DFT results

compound  space group  theory  mean distance from the Cl site to its first shell of neighbours [Å]
C6H4ClNO  P21  r2SCAN+D3(BJ)  1.732